DFT results

Within DFT-PBEsol, GdMnSb2O8 (P2) is found to have an average nearest-neighbor distance around Gd (CN = 6) of 2.270 angstrom and an average nearest-neighbor distance around Mn (CN = 6) of 2.079 angstrom.